Simulation summary

Formula, Space group, System, Functional, Remark, Work function Φ [eV]
MgCuO3, R-3, "(0001)-oriented surface, 13.7 Å film", PBE, -, 7.15
W2Mo3, C2/m, "(100) surface, 12.8 Å film", PBEsol, -, 4.21
Hf2ZrWC4, C2/m, "(010)-oriented surface, 8.0 Å film", r2SCAN, -, 3.36
LiCdPtSn, F-43m, "(110)-oriented surface, 9.2 Å film", r2SCAN, doubtful, 4.01
Bi3Se4, R-3m, "two-dimensional structure, 1 layer", LDA, -, 4.80
CuCrS2, R3m, "(11-20)-oriented surface, 6.9 Å film", vdW-DF2, -, 5.00
HfTaSe4, C2/m, "two-dimensional structure, 4 layers", optB88-vdW, -, 5.07
TaP2, C2/m, "(100)-oriented surface, 15.4 Å film", PBE, -, 3.79
WMo2, P-3m1, "(10-10) surface, 7.7 Å film", r2SCAN, -, 4.19
Ta3CN2, Amm2, "(010) surface, 9.1 Å film", PBEsol, -, 4.48
L10 AuCu, -, "(110)-oriented surface, 4.0 Å film", PBE, -, 5.01
TaAsP, -, "(100)-oriented slab, about 12 Å thick (on the ordered crystal's own axes), with Bi for the outermost As", HSE03, doubtful: this k-mesh is coarse for a metal, 4.46
PtCu, C2/m, "(100)-oriented surface, 6.6 Å film", LDA, -, 4.84
Cu2TlSe2, I4/mmm, "(100)-oriented surface, 7.6 Å film", PBE, -, 4.99
SrNi2As2, -, "(101)-oriented slab, about 8 Å thick (on the ordered crystal's own axes), with Ge for the outermost As", PW91, -, 4.30
FeB-type TiSi, Pnma, "(100)-oriented surface, 9.7 Å film", PBEsol, -, 3.01